Calculated properties

| formula | system | functional | remark | result |
|---|---|---|---|---|
| surface-fluorinated monoclinic HfO₂(001) bearing 7.6 bridging fluorine atoms per square nanometer | N atom (bonded to 2 C and Hf; one of 2 alike) of intact adsorbed Hf(NMe2)4, surface concentration Γ = 0.95 nm⁻² | HSE06 ΔSCF on r²SCAN+rVV10 geometries | its lab check passed, but had no case like this; one of several forms of this termination; the surface is metastable, as it has a lower form | core-level N 1s binding energy (from the vacuum level of the adsorbate-free surface, calibrated to one measured line) 403.33 eV |
| 6-cation-layer free-standing (0001) slab of hexagonal wurtzite AlN (P63mc) | OH⁻/H⁺ adsorbed on the positive/negative polar surface, 1 of each per 2×2 supercell of area 33 Å² | r²SCAN on r²SCAN+rVV10 geometries | not checked against measurements; unsure, as the film's gap is nearly or fully closed in r2SCAN+rVV10; it may have no barrier to the lower form; sensitive to the arrangement of H; only metastable | vacuum level at the polarization's positive face minus that at its negative face -3.53 eV |
| gaseous NbF4Cl | name: chlorotetrafluoroniobium | G0W0@ωB97X-D3(BJ)//ωB97X-D3(BJ) | not checked against measurements | binding energy of occupied level 13 (counted from the highest, with levels of like energy grouped) 35.8 eV; binding energy of occupied level 14 (counted from the highest, with levels of like energy grouped) 36.8 eV |
| oxygen-vacancy–chlorine complex near the interface of amorphous-HfO₂-capped monolayer WSe₂ | distance from interface 1 into the amorphous HfO₂: 2.0 Å | r²SCAN+rVV10 | one site in one model; the defect moves or rebonds away from this site; includes a wider rearrangement of the stack; a lower structure may be missing; not checked against measurements | binding energy (positive if bound) relative to a free Cl atom (Fermi level at the VBM of monolayer WSe2) 4.06 eV; binding energy (positive if bound) relative to a free Cl atom (Fermi level at mid-gap of monolayer WSe2) 4.76 eV; binding energy (positive if bound) relative to a free Cl atom (Fermi level at the CBM of monolayer WSe2) 5.47 eV |
| out-diffusion of nitrogen at the (100) face of tungsten | 1.2 N atoms/nm², from the lowest-energy site at a depth of 2.15–4.3 Å to the lowest-energy site within 2.15 Å below the surface | r²SCAN+rVV10 + harmonic transition-state theory on rescaled rev-vdW-DF2 geometries and vibrations | the same calculation in rev-vdW-DF2 missed its lab check | log10 of the rate constant in s⁻¹ (200 °C) 3.2; log10 of the rate constant in s⁻¹ (300 °C) 4.9; log10 of the rate constant in s⁻¹ (400 °C) 6.1 |
| InAlP₂ (space group P-4m2) with 12.5% of the Al atoms replaced by C (1.4×10²¹ cm⁻³) | ordered alloy host, neutral dopants in a periodic supercell, lattice fixed at undoped r2SCAN values, Cs site, without spin-orbit coupling | HSE06 on r²SCAN geometries | not checked against measurements; another form is close in energy, and other methods may prefer it; the valence band edge is ill-defined | calculated mean energy of the second-lowest majority-spin impurity band in the gap (above the valence band edge) 2.20 eV; calculated bottom of the second-lowest majority-spin impurity band in the gap (above the valence band edge) 1.76 eV; calculated top of the second-lowest majority-spin impurity band in the gap (above the valence band edge) 2.32 eV; filling of the second-lowest majority-spin impurity band in the gap 0.0 %; share on C of the second-lowest majority-spin impurity band in the gap 11 %; share on C's neighbors of the second-lowest majority-spin impurity band in the gap 26 % |
| reaction Cu(hfac)(cod)* + O* → Cu(cyclo[CH2CH2CHCHCH2CHCHCH])(hfac)* + OH* on Cu(111) | cod: 1,5-cyclooctadiene, hfac: hexafluoroacetylacetonate | harmonic transition-state theory on optB88-vdW//rev-vdW-DF2 | the same calculation in rev-vdW-DF2 missed its lab check on barriers | log10 of the backward rate constant in s⁻¹ (300 °C, per site at unit coverages) 7.0 |
| gaseous Si(NH2)(NMe2) | name: amido(dimethylamido)silicon | binary-encounter-Bethe (BEB) theory on Hartree-Fock orbitals with an ωB97M-V threshold | this method missed its lab check | peak total electron-impact ionization cross section 13.5 Å² |
| gaseous HfCl3(NHtBu) | name: (tert-butylamido)trichlorohafnium | G0W0@ωB97X-D3(BJ)//ωB97X-D3(BJ) | not checked against measurements | binding energy of occupied level 19 (counted from the highest, with levels of like energy grouped) 24.4 eV; binding energy of occupied level 20 (counted from the highest, with levels of like energy grouped) 27.7 eV |
| hydroxylated α-cristobalite SiO₂(101) (single silanols, 4.9 OH/nm²) | reaction O-AlCl2* + H2O2 → O-AlCl(OOH)* + HCl (co-reactant's ligand exchange; following O-H* + AlCl3 → O-AlCl2* + HCl; the grafted Al is bonded to one O and one OH of the surface), slab area 1.63 nm² per cell | transition-state theory on RPBE//r²SCAN+rVV10 | r2SCAN+rVV10 missed its lab check on barriers; a higher saddle may lie on the way | log10 of the rate constant of crossing the barrier in s⁻¹ (from the adsorbed state, 400 °C) 2.9 |
| gaseous RuEt | name: ethylruthenium | binary-encounter-Bethe (BEB) theory on Hartree-Fock orbitals with an ωB97M-V threshold | not checked against measurements; a species has a lower, rearranged form | electron-impact ionization rate coefficient (Maxwellian electrons, kT = 2 eV) 1.1e-15 m³/s; electron-impact ionization rate coefficient (Maxwellian electrons, kT = 3 eV) 5.7e-15 m³/s; electron-impact ionization rate coefficient (Maxwellian electrons, kT = 5 eV) 2.6e-14 m³/s; electron-impact ionization rate coefficient (Maxwellian electrons, kT = 10 eV) 1.1e-13 m³/s |
| a (100) superlattice of anatase TiO2 and GeO2 | 3 and 1 cation planes in turn, stress-free, space group Pmma | r²SCAN+rVV10 | not checked against measurements | mean bond length of Ti 1.941 Å; shortest bond of Ti 1.913 Å; effective coordination number of Ti 6; largest displacement of Ti from its ideal site 0.04 Å; mean bond length of Ge 1.900 Å; shortest bond of Ge 1.885 Å |
| an adatom of F on free-standing monolayer MoS2 (2H) under 4% biaxial tension | - | rev-vdW-DF2 | a shallow level, mostly set by the cell's size; such values missed their lab check | transition level above valence band (+1/0) 0.35 eV; transition level below conduction band (+1/0) 0.56 eV; transition level relative to the vacuum level (+1/0) -5.59 eV |
| polar Pca2₁ phase of ZrO₂ with 6.25 cat.% Ca and 12.5 cat.% Nb | unstressed, disorder represented by a single Zr₂₆Nb₄Ca₂O₆₄ quasirandom cell | HSE06 on r²SCAN+rVV10 geometries | not checked against measurements | calculated band gap (counting any defect levels) 4.60 eV |
| non-crystalline Ga-Zn oxide of metal composition Ga:Zn = 5:1 | Ga atom (neighbours O at 1.90, 1.92, 1.94 and 2.05 Å; H at 1.60 Å; nearest metal Ga at 2.80 Å; 1.6 Å from the defect) at two interstitial H from a split H2 (charge 0; as one H on metal and a hydroxyl; the metals nearest to either H are Ga at 1.6 Å, Ga at 2.4 Å, Ga at 2.5 Å, Zn at 2.8 Å and Ga at 3.0 Å) | DFT-r2SCAN | not checked against measurements; a learned potential made the glass; with the core hole its sign may differ | initial-state Ga 1s binding-energy shift (relative to its element's mean in the defect-free film) -0.39 eV; initial-state Ga 1s binding-energy shift (relative to the same atom without the defect) -0.66 eV |
| excess carbon atom in a-Ta₅₀C₂₅N₂₅ | in one cell, at the highest saddle of the easiest endless path, with nearby atoms C 1.33, Ta 1.96, Ta 2.23, Ta 2.34 Å away | DFT-r2SCAN | a learned potential made the glass | imaginary vibrational frequency of C in the fixed host (lowest of three modes) 74 cm⁻¹; vibrational frequency of C in the fixed host (middle of three modes) 486 cm⁻¹; vibrational frequency of C in the fixed host (highest of three modes) 1210 cm⁻¹ |